With rev-vdW-DF2, we obtain for a (010)-oriented surface of CaPtSi (Pnma, #62) (6.5 Å film) a surface energy of 1.24 J/m².

With DFT-LDA, we obtain for the (11-20) surface of FeCoNi3 (R3m) (7.4 Å film) a density of states within about 0.2 eV of the Fermi level of 1.236 states/eV per atom, a spin polarisation near the Fermi level of -71.99 % and a largest spin moment on one atom of 2.988 μB.

Calculations on a (001)-oriented surface of simple cubic Po (9.9 Å film) with r²SCAN+SOC (remark: doubtful) yield a work function of 4.08 eV.

Calculations on CoAgAl2 (P-3m1, #164) with r2SCAN meta-GGA yield a density of states within about 0.4 eV of the Fermi level of 0.372 states/eV per atom, a spin polarisation near the Fermi level of -22.13 % and a largest spin moment on one atom of 1.214 μB.

With DD-RSH-CAM, we obtain for a neutral V_{F} center in Rb2MgCdF6 (Fm-3m, #225) (30-atom cell) a calculated widest gap near the Fermi level of 6.201 eV, a calculated gap between filled and empty levels of 3.395 eV, a net spin moment of the cell of 1 μB and a largest spin moment on one atom of 0.173 μB.

Calculations on the (11-20) surface of BaSrAg2Zn2 (P-3m1) (6.9 Å film) with optB88-vdW (remark: doubtful) yield a density of states within about 0.2 eV of the Fermi level of 0.616 states/eV per atom.

With r²SCAN+D3(BJ), we obtain for a S_{Se} center (next to 2 Ir and 1 Ni) in IrNiSe4 (C2/m, #12) (1 in 24) a density of states within about 0.4 eV of the Fermi level of 0.412 states/eV per atom.

With r2SCAN meta-GGA, we obtain for a neutral Ge_{Mo} center in WMoGeSi3 (P4/mmm, #123) (48-atom cell) a density of states within about 0.4 eV of the Fermi level of 0.188 states/eV per atom.

Calculations on a (11-20)-oriented surface of YAlCO (P6_3mc, #186) (8.6 Å film) with HSE06 hybrid DFT yield a calculated smallest direct gap of 2.048 eV.

With r²SCAN-L, we obtain for Br substituting for V (site 2 of 3) in Ba2V3O9 (P21) (1 in 6) (remark: doubtful) a calculated widest gap near the Fermi level of 1.900 eV.

With optB86b-vdW, we obtain for a (10-10)-oriented surface of Sc2Ir3Zn (P-3m1, #164) (11.5 Å film) (remark: doubtful: it includes the strain energy of another functional's geometry) a surface energy of 2.34 J/m².

With r2SCAN meta-GGA, we obtain for Ti2CoAl (I4/mmm, #139) a density of states within about 0.4 eV of the Fermi level of 0.831 states/eV per atom, a spin polarisation near the Fermi level of 17.18 % and a largest spin moment on one atom of 1.162 μB.